Computed values

Q: What does DFT (PBEsol) give for strontium replacing yttrium (SrY) (8-fold site) in orthorhombic O7 Ta1 Y3 (Cmcm, no. 63) (1/12 substitution) (remark: doubtful: the moment doesn't fit the electron count, so bands are partly filled on this k-mesh)?
A: The calculated widest gap near the Fermi level is 3.589 eV and the calculated gap between filled and empty levels is 0.000 eV.